| Formula | Symmetry | experiment | Method | Result |
|---|---|---|---|---|
| L12 AuPd3 | - | - | DFT-PBEsol | crystal density 14.16 g cm⁻³; DOS(E_F) 1.49 per eV per atom |
| Cu4H | #221 | - | DFT-r2SCAN | crystal density 8.72 g cm⁻³; cohesive energy 3.47 eV/atom; DOS(E_F) 0.236 per eV per atom |
| Cs2BaCeO4 | C2/m | - | DFT-r2SCAN | crystal density 5.88 g cm⁻³; decomposition energy (negative if stable) -15 meV/atom; cohesive energy 4.95 eV/atom |
| RuTa2B2 | #127 | - | DFT-r2SCAN | crystal density 13.68 g cm⁻³; decomposition energy (negative if stable) 38 meV/atom; cohesive energy 7.64 eV/atom; DOS(E_F) 0.35 per eV per atom |
| potassium calcium triiodide | #63 | density = 3.81 g/cm³ | r2SCAN+rVV10 | crystal density 3.88 g cm⁻³; decomposition energy (negative if stable) -10 meV/atom; cohesive energy 3.30 eV/atom |
| In3SeS2 | #8 | - | r2SCAN+rVV10 | crystal density 4.92 g cm⁻³; decomposition energy (negative if stable) 11 meV/atom; cohesive energy 3.48 eV/atom |
| PbIrKH6 | #129 | - | DFT-r2SCAN | crystal density 6.27 g cm⁻³; cohesive energy 3.00 eV/atom |
| Hg2Ag3ScO2 | #164 | - | DFT-r2SCAN | crystal density 9.90 g cm⁻³; cohesive energy 3.61 eV/atom; DOS(E_F) 0.19 per eV per atom |